DFT results

| crystal | symmetry | case | functional | remark | result |
|---|---|---|---|---|---|
| α-quartz SiO2 | P3221 | Fe on Si's site, charge -1, spin 5/2, about C2 symmetry, nucleus: Fe with 4 O at 1.83 to 1.84 Å, part of the defect and with the most spin | r²SCAN on HSE06 geometries | transition-metal guests' couplings missed their lab check; the orbital term is left out, and may be large | isotropic component of the ⁵⁷Fe A tensor -15.9 MHz; axial component T of the ⁵⁷Fe hyperfine tensor (A∥ = a_iso + 2T) -0.08 MHz |
| cubic BN | - | Hf_B defect, in the q = +1 charge state | r2SCAN | - | distance of the hafnium atom from its nominal lattice position 0.01 Å |
| amorphous InGaZnO₄ quenched at 270 K/ps | - | O atom (bonded to 1 In, 1 Ga and 1 Zn; to 2 In, 1 Ga and 1 Zn without the defect; 3.58 Å from the defect) at an O vacancy holding two H (charge +2; as one H on metal and a hydroxyl; the missing O was bonded to 2 Ga and 1 Zn; nearest metals Ga at 1.8 Å, Zn at 1.9 Å, Ga at 2.4 Å, In at 2.8 Å and Zn at 3.6 Å) | r2SCAN | not checked against measurements; a learned potential made the glass; includes a lasting rearrangement of the glass; without the cell's charged background, about 0.2 eV higher per unit of positive charge; with the core hole its sign may differ | O 1s binding energy shift in the initial-state approximation, relative to the O mean in the pristine film -0.40 eV; initial-state contribution to the O 1s binding energy shift, referenced to the same atom with no defect present -0.27 eV |
| chlorinated monoclinic HfO2(-111), with 9.2 Cl per nm² | - | reaction Hf* + PEt3(g) → Hf(PEt3)* at a top Hf atom (originally bonded to 4 O and 3 Cl), 1.31 nm² cell | RPBE//r²SCAN+rVV10 | not checked against measurements; a state may be metastable; includes the strain of a crowded layer; may include a rearrangement of the surface | energy change on ligand uptake -2.13 eV |
| Si2CN4 | Aea2 | B on C's site | DD-RSH-CAM | a lower state may be missing; this method missed its lab check on levels | spectral width of the emission at T = 300 K (e⁻ capture, initial q = 0) 0.69 eV |
| H at the (11-24)[1-100] symmetric tilt grain boundary in hcp Ru | - | most stable site, one solute atom per 0.65 nm² | r2SCAN | - | closest H-Ru separation at the solute atom 1.89 Å; atoms-in-molecules (AIM) charge of the H solute atom -0.20 e; V_Voronoi of the H solute 9.5 Å^3 |
| c-Si | - | nearest-neighbor Hᵢ–S_Si pair, charge +1, atom: Si with 1 S at 2.33 Å and 3 Si at 2.34 to 2.37 Å, 2.3 Å from the defect | r²SCAN ΔSCF | such values missed their lab check; one k-point can split like atoms by about 0.3 eV; the frozen core may make Si's shifts 10 to 20% too large | ΔBE(Si 2p) vs. defect-free bulk 1.23 eV; initial-state Si 2p binding-energy shift with respect to the pristine crystal 1.23 eV; screening contribution to the Si 2p binding-energy shift with respect to the pristine crystal 0.00 eV |
| amorphous Ta₂O₅ surface bearing 4.7 OH groups per nm² | - | reaction [C5H7O2]* + Hf(NMe2)4 → NMe2* + [C5H7O2]Hf(NMe2)3* (Hf(NMe2)4 = tetrakis(dimethylamido)hafnium) at a full inhibitor layer of acetylacetone (enol) (bound by Hacac + OH* → C5H7O2* + H2O; 3.1 per nm²), less one molecule per cell,, surface cell area 1.27 nm², p = 10 Pa | transition-state theory on r²SCAN+rVV10 | not checked against measurements; from a constrained structure, not a true saddle; one patch of a glass that a learned potential made; other bonds change too; the product can fall back, so it assumes a further step that takes 1 s; the slab has a lower form; with estimated vibrations | log10 of the site-normalised net rate (s⁻¹) at 150 °C, parallel reactions not considered 1.2; log10 of the site-normalised net rate (s⁻¹) at 250 °C, parallel reactions not considered -2.3; log10 of the site-normalised net rate (s⁻¹) at 350 °C, parallel reactions not considered -5.1 |